First-principles data

compound & case & method & remark & result \\
\hline
a-In–Ga–Zn–O with cation ratio In:Ga:Zn = 2:3:1 & In atom (bonded to 6 O; 3.36 Å from the defect) at an O vacancy holding one H (charge -1; as H on metal; the missing O was bonded to 1 In, 1 Ga and 2 Zn; nearest metals Zn at 1.8 Å, Zn at 1.9 Å, Ga at 2.1 Å, In at 2.4 Å and In at 3.4 Å) & HSE06 on r²SCAN geometries & such values missed their lab check, which had only other elements; a learned potential made the glass; metals trap two of the electrons, and in HSE06 such forms are almost never as stable as charge +1 & quadrupole coupling C_Q of ¹¹⁵In 183 MHz \\
a-In–Ga–Zn–O with cation ratio In:Ga:Zn = 2:1:1 & In atom (bonded to 5 O at 2.10 to 2.18 Å), defect-free, quenched sample 8 & r²SCAN with semicore states & such values missed their lab check, which had only other elements; a learned potential made the glass & quadrupole coupling C_Q of ¹¹⁵In 241 MHz \\
amorphous In-Zn oxide (In:Zn = 2:1) & In atom (bonded to 5 O; to 6 O without the defect; 3.42 Å from the defect) at an O vacancy (charge +2; the missing O was bonded to 3 In; nearest metals In at 2.1 Å, In at 2.5 Å, In at 2.8 Å, Zn at 3.0 Å and Zn at 3.3 Å) & HSE06 on r²SCAN geometries & such values missed their lab check, which had only other elements; a learned potential made the glass; includes a lasting rearrangement of the glass & quadrupole coupling C_Q of ¹¹⁵In 214 MHz \\
amorphous indium gallium oxide with an atomic In:Ga ratio of 2:1 & In atom (bonded to 6 O; 3.02 Å from the defect) at an O vacancy holding one H (charge -1; as H on metal; the missing O was bonded to 2 In and 1 Ga; nearest metals Ga at 1.5 Å, In at 2.0 Å, In at 2.6 Å, In at 3.2 Å and Ga at 3.2 Å) & HSE06 on r²SCAN geometries & such values missed their lab check, which had only other elements; a learned potential made the glass; it may ionize in a larger cell; metals trap two of the electrons, and in HSE06 such forms are almost never as stable as charge +1 & quadrupole coupling C_Q of ¹¹⁵In 245 MHz \\
a-In–Ga–Zn–O with cation ratio In:Ga:Zn = 10:1:1 & In atom (neighbours O at 2.09, 2.15, 2.16 and 2.21 Å; H at 1.74 Å; nearest metal Zn at 3.12 Å; 1.74 Å from the defect) at an O vacancy holding one H (charge -1; as H on metal; the missing O was bonded to 4 In; nearest metals In at 2.0 Å, In at 2.0 Å, In at 2.5 Å, In at 2.5 Å and Zn at 3.4 Å) & LAK on r²SCAN geometries & such values missed their lab check, which had only other elements; a learned potential made the glass; it may ionize in a larger cell; metals trap two of the electrons, and in HSE06 such forms are almost never as stable as charge +1 & quadrupole coupling C_Q of ¹¹⁵In -380 MHz; field-gradient asymmetry η 0.52 \\
amorphous In-Ga-Zn oxide (In:Ga:Zn = 2:1:3) & In atom (bonded to 6 O; 2.67 Å from the defect) at interstitial H (charge -1; as a hydroxyl; nearest metals Ga at 2.3 Å, In at 2.7 Å, Zn at 2.7 Å, In at 2.9 Å and In at 3.0 Å) & r²SCAN & such values missed their lab check, which had only other elements; a learned potential made the glass; the structure isn't a minimum in HSE06; it may ionize in a larger cell; metals trap two of the electrons, and in HSE06 such forms are almost never as stable as charge +1 & quadrupole coupling C_Q of ¹¹⁵In -316 MHz; field-gradient asymmetry η 0.45 \\
a-In–Ga–Zn–O with cation ratio In:Ga:Zn = 5:1:6 & In atom (bonded to 6 O at 2.11 to 2.36 Å), defect-free, quenched sample 7 & r²SCAN with semicore states & such values missed their lab check, which had only other elements; a learned potential made the glass; the sign means little, as η is near 1 & quadrupole coupling C_Q of ¹¹⁵In 179 MHz \\
amorphous indium zinc oxide with an atomic In:Zn ratio of 1:2 & In atom (bonded to 6 O; 3.98 Å from the defect) at an O vacancy holding one H (charge -1; as H on metal; the missing O was bonded to 5 Zn; nearest metals Zn at 1.8 Å, Zn at 1.9 Å, Zn at 2.1 Å, Zn at 2.2 Å and Zn at 2.3 Å) & HSE06 on r²SCAN geometries & such values missed their lab check, which had only other elements; a learned potential made the glass; it may ionize in a larger cell; metals trap two of the electrons, and in HSE06 such forms are almost never as stable as charge +1 & quadrupole coupling C_Q of ¹¹⁵In 188 MHz \\
amorphous indium gallium oxide with an atomic In:Ga ratio of 3:1 & In atom (bonded to 6 O at 2.07 to 2.38 Å), defect-free, quenched sample 7 & LAK on r²SCAN geometries & such values missed their lab check, which had only other elements; a learned potential made the glass & quadrupole coupling C_Q of ¹¹⁵In 206 MHz \\
amorphous indium zinc oxide with an atomic In:Zn ratio of 1:3 & In atom (bonded to 5 O; 3.42 Å from the defect) at an O vacancy (charge +2; the missing O was bonded to 2 In and 2 Zn; nearest metals Zn at 2.1 Å, Zn at 2.5 Å, In at 2.5 Å, Zn at 2.9 Å and In at 2.9 Å) & LAK on r²SCAN geometries & such values missed their lab check, which had only other elements; a learned potential made the glass; includes a lasting rearrangement of the glass; the sign means little, as η is near 1 & quadrupole coupling C_Q of ¹¹⁵In 214 MHz \\
amorphous indium zinc oxide with an atomic In:Zn ratio of 1:1 & In atom (neighbours O at 2.09, 2.15, 2.18, 2.23 and 2.55 Å; H at 1.82 Å; nearest metal Zn at 2.80 Å; 1.82 Å from the defect) at an O vacancy with one H 3.4 Å away (charge -1; as H on metal; the missing O was bonded to 3 In and 1 Zn; the metals nearest to the vacant site are Zn at 1.6 Å, In at 1.9 Å, In at 1.9 Å, In at 2.8 Å and In at 3.4 Å) & LAK on r²SCAN geometries & such values missed their lab check, which had only other elements; a learned potential made the glass; it may ionize in a larger cell; metals trap two of the electrons, and in HSE06 such forms are almost never as stable as charge +1 & quadrupole coupling C_Q of ¹¹⁵In -225 MHz; field-gradient asymmetry η 0.59 \\
amorphous In2O3 & In atom (with a share of the trapped electrons; neighbours O at 2.11, 2.15, 2.24 and 2.38 Å; nearest metal In at 3.15 Å; 2.01 Å from the defect) at an O vacancy (charge 0; the missing O was bonded to 4 In; nearest metals In at 2.0 Å, In at 2.1 Å, In at 2.3 Å, In at 2.8 Å and In at 3.4 Å) & LAK on r²SCAN geometries & such values missed their lab check, which had only other elements; a learned potential made the glass; the structure isn't a minimum in HSE06; it may ionize in a larger cell & quadrupole coupling C_Q of ¹¹⁵In 349 MHz; field-gradient asymmetry η 0.62 \\
amorphous In-Ga-Zn oxide (In:Ga:Zn = 4:1:1) & In atom (bonded to 7 O; 3.80 Å from the defect) at interstitial H (charge -1; as H on metal; nearest metals Zn at 1.8 Å, In at 1.8 Å, Zn at 3.2 Å, Ga at 3.4 Å and Ga at 3.7 Å) & HSE06 on r²SCAN geometries & such values missed their lab check, which had only other elements; a learned potential made the glass; usually not the lowest form at this charge; includes a lasting rearrangement of the glass & quadrupole coupling C_Q of ¹¹⁵In -254 MHz \\
amorphous indium gallium oxide with an atomic In:Ga ratio of 1:2 & In atom (bonded to 5 O; to 6 O without the defect; 3.05 Å from the defect) at interstitial H (charge +1; as a hydroxyl; nearest metals Ga at 2.4 Å, Ga at 2.5 Å, In at 3.0 Å, Ga at 3.2 Å and Ga at 3.3 Å) & r²SCAN & such values missed their lab check, which had only other elements; a learned potential made the glass; includes a lasting rearrangement of the glass & quadrupole coupling C_Q of ¹¹⁵In 250 MHz; field-gradient asymmetry η 0.57 \\
a-In–Ga–Zn–O with cation ratio In:Ga:Zn = 3:1:1 & In atom (bonded to 5 O; 3.84 Å from the defect) at an O vacancy (charge +2; the missing O was bonded to 1 In, 1 Ga and 1 Zn; nearest metals In at 2.1 Å, Ga at 2.1 Å, Zn at 2.4 Å, In at 3.2 Å and Ga at 3.3 Å) & HSE06 on r²SCAN geometries & such values missed their lab check, which had only other elements; a learned potential made the glass & quadrupole coupling C_Q of ¹¹⁵In -127 MHz \\
a-In–Ga–Zn–O with cation ratio In:Ga:Zn = 3:2:1 & In atom (with a share of the trapped electrons; neighbours O at 2.04, 2.08, 2.18 and 2.24 Å; H at 2.27 Å; nearest metal In at 2.97 Å; 2.27 Å from the defect) at an O vacancy holding one H (charge -1; as H on metal; the missing O was bonded to 1 In, 2 Ga and 1 Zn; nearest metals Ga at 1.8 Å, Ga at 2.2 Å, In at 2.5 Å, Ga at 3.0 Å and Zn at 3.2 Å) & r²SCAN & such values missed their lab check, which had only other elements; a learned potential made the glass; it may ionize in a larger cell; metals trap two of the electrons, and in HSE06 such forms are almost never as stable as charge +1; includes a lasting rearrangement of the glass; the sign means little, as η is near 1 & quadrupole coupling C_Q of ¹¹⁵In -337 MHz; field-gradient asymmetry η 0.86 \\
a-In–Ga–Zn–O with cation ratio In:Ga:Zn = 1:1:4 & In atom (bonded to 5 O at 2.04 to 2.30 Å), defect-free, quenched sample 5 & r²SCAN with semicore states & such values missed their lab check, which had only other elements; a learned potential made the glass & quadrupole coupling C_Q of ¹¹⁵In -86 MHz \\
a-In–Ga–Zn–O with cation ratio In:Ga:Zn = 3:1:2 & In atom (neighbours O at 2.14, 2.23, 2.24, 2.24 and 2.42 Å; H at 1.81 Å; nearest metal Zn at 3.01 Å; 1.8 Å from the defect) at an O vacancy with one H 2.1 Å away (charge -1; as H on metal; the missing O was bonded to 3 In; the metals nearest to the vacant site are In at 1.8 Å, In at 2.1 Å, In at 2.5 Å, In at 3.7 Å and In at 3.7 Å) & r²SCAN & such values missed their lab check, which had only other elements; a learned potential made the glass; the structure isn't a minimum in HSE06; it may ionize in a larger cell; metals trap two of the electrons, and in HSE06 such forms are almost never as stable as charge +1 & quadrupole coupling C_Q of ¹¹⁵In 310 MHz; field-gradient asymmetry η 0.52 \\
melt-quenched amorphous InGaZnO$_{4}$ (quench rate 3 K/ps) & In atom (bonded to 5 O; 3.53 Å from the defect) at interstitial H (charge -1; as H on metal; nearest metals In at 1.8 Å, Zn at 2.5 Å, Ga at 2.9 Å, In at 3.1 Å and Ga at 3.1 Å) & LAK on r²SCAN geometries & such values missed their lab check, which had only other elements; a learned potential made the glass; usually not the lowest form at this charge; includes a lasting rearrangement of the glass & quadrupole coupling C_Q of ¹¹⁵In -260 MHz \\
amorphous indium zinc oxide with an atomic In:Zn ratio of 5:1 & In atom (bonded to 6 O; 3.87 Å from the defect) at interstitial H (charge -1; as H on metal; nearest metals Zn at 1.8 Å, In at 2.0 Å, In at 3.3 Å, In at 3.3 Å and In at 3.4 Å) & r²SCAN & such values missed their lab check, which had only other elements; a learned potential made the glass; usually not the lowest form at this charge & quadrupole coupling C_Q of ¹¹⁵In -271 MHz; field-gradient asymmetry η 0.38 \\
amorphous In-Ga-Zn oxide (In:Ga:Zn = 2:1:2) & In atom (bonded to 4 O; 3.35 Å from the defect) at interstitial H (charge -1; as a hydroxyl; nearest metals Zn at 2.5 Å, In at 2.7 Å, In at 2.8 Å, In at 3.0 Å and Zn at 3.1 Å) & HSE06 on r²SCAN geometries & such values missed their lab check, which had only other elements; a learned potential made the glass; metals trap two of the electrons, and in HSE06 such forms are almost never as stable as charge +1; includes a lasting rearrangement of the glass & quadrupole coupling C_Q of ¹¹⁵In 211 MHz \\
amorphous indium gallium oxide with an atomic In:Ga ratio of 1:5 & In atom (bonded to 4 O; to 5 O without the defect; 3.84 Å from the defect) at an O vacancy with two H 3.9 and 4.1 Å away (charge 0; as two H on metals; the missing O was bonded to 3 Ga; the metals nearest to the vacant site are Ga at 2.1 Å, Ga at 2.1 Å, Ga at 2.8 Å, Ga at 2.9 Å and Ga at 2.9 Å) & HSE06 on r²SCAN geometries & such values missed their lab check, which had only other elements; a learned potential made the glass; includes a lasting rearrangement of the glass & quadrupole coupling C_Q of ¹¹⁵In -95 MHz \\
a-In–Ga–Zn–O with cation ratio In:Ga:Zn = 4:2:3 & In atom (bonded to 4 O; to 5 O without the defect; 2.28 Å from the defect) at an O vacancy with one H 2.2 Å away (charge -1; as H on metal; the missing O was bonded to 2 In and 2 Ga; the metals nearest to the vacant site are In at 1.5 Å, Zn at 1.7 Å, In at 2.3 Å, Ga at 2.8 Å and Ga at 3.7 Å) & r²SCAN & such values missed their lab check, which had only other elements; a learned potential made the glass; metals trap two of the electrons, and in HSE06 such forms are almost never as stable as charge +1 & quadrupole coupling C_Q of ¹¹⁵In -210 MHz; field-gradient asymmetry η 0.52 \\
amorphous indium zinc oxide with an atomic In:Zn ratio of 1:5 & In atom (with a share of the trapped electrons; neighbours O at 2.19, 2.22, 2.23 and 2.23 Å; nearest metal Zn at 3.05 Å; 2.12 Å from the defect) at an O vacancy (charge 0; the missing O was bonded to 1 In and 3 Zn; nearest metals In at 2.1 Å, Zn at 2.2 Å, Zn at 2.5 Å, Zn at 2.7 Å and Zn at 3.1 Å) & LAK on r²SCAN geometries & such values missed their lab check, which had only other elements; a learned potential made the glass; it may ionize in a larger cell & quadrupole coupling C_Q of ¹¹⁵In 76 MHz; field-gradient asymmetry η 0.42 \\